Calculated properties

We ran HSE06 ΔSCF on r2SCAN geometries on interstitial F next to interstitial O in zinc-blende SiGe (space group F-43m) (an ordered alloy, charge +1, atom: Si with 1 O at 1.61 Å, 1 F at 1.67 Å and 2 Ge at 2.35 Å, 1.6 Å from the defect) (remark: such values missed their lab check; one k-point can split like atoms by about 0.3 eV; the frozen core may make Si's shifts 10 to 20% too large) and found that its Si 2p XPS chemical shift relative to the defect-free host is 1.77 eV.

We ran r2SCAN+rVV10 on MoF₆ adsorbed on a bare RuO₂(110) slab (molecular adsorption, coverage 0.85 nm⁻²) (remark: the slab's magnetism is unchecked; the slab's magnetism is probably much exaggerated; at best metastable, as a reacted form is lower in r2SCAN+rVV10) and found that its Q_Bader(adsorbate), net is -0.69 e, its change in surface work function due to the adsorbate is 0.81 eV and its absolute net spin population of the adsorbate from Hirshfeld analysis is 0.90 Bohr magnetons.

When the gas-phase ion-pair formation e⁻ + CuF(dmap) → CuF⁻ + dmap⁺ (rearranged) + e⁻ (dmap: 1-dimethylamino-2-propoxo) is calculated with ωB97M-V//ωB97X-D3(BJ) (remark: not checked against measurements), the thermochemical reaction threshold ΔE(0 K) is 6.97 eV.

When the gas-phase dissociative electron attachment e⁻ + EtCp → C5H4⁻ (SMILES [C]1C=CC=C1) + C2H5 (parent molecule: ethylcyclopentadienyl radical) is calculated with B2GP-PLYP-D3(BJ)//ωB97X-D3(BJ) (remark: not checked against measurements), the thermochemical reaction threshold ΔE(0 K) is 2.61 eV.